With r2SCAN meta-GGA, we obtain for ZrTi2Sb3 [Pmc21] a nearest neighbours (Ti–Sb) of 2.72 Å and a nearest neighbours (Zr–Sb) of 2.96 Å.
With r2SCAN meta-GGA, we obtain for intermetallic Y3Pt4In4 [Immm, orthorhombic] a colour CIELAB (L*) of 76, a colour CIELAB (a*) of 1, a colour CIELAB (b*) of -1 and a colour CIELAB (C*) of 1.